At the rev-vdW-DF2 level, the band of the symmetric Si-C stretch of CH3 bonded to Si (one mode per cell) at the reacting site after the step Si-H* + SiMe3(NMe2) → Si-SiMe3* + HNMe2 on H/Si(110) at 1 ML coverage (one H atop each surface Si) (lateral cell size 1.3 nm²) (remark: the product may have lower forms) shows a mean length of the stretching bonds of 1.887 Å.
At the r2SCAN+rVV10 level, the band of the symmetric N-H stretch of weakly hydrogen-bonded NH2 bonded to Si (2 modes per cell) at the reacting site after the step N-H* + Hf(MeCp)2Me(OMe) → N-Hf(MeCp)2(OMe)* + CH4 on β-Si3N4(0001) with 6.0 NH2 and 6.0 NH per nm² (1.5 nm² cell) (remark: the product may have lower forms) shows a mean length of the stretching bonds of 1.013 Å, a Cartesian force constant between the bond's two atoms (along the bond) of 41.3 eV/Å² and a hydrogen-bond length from H to N or O of 2.33 Å.
According to rev-vdW-DF2, the band of the Si-O stretch of OH bonded to Si (mixed with the motion of the slab's own bonds; one mode per cell) at the reacting site before the step O-H* + SiMe3(NMe2) → O-SiMe3* + HNMe2 on dried non-crystalline SiO2 with strained, surface-exposed Si and an areal density of 1.4 free OH per nm² (lateral cell size 1.5 nm²) (remark: one small patch, and a learned potential made the glass) has a mean length of the stretching bonds of 1.635 Å.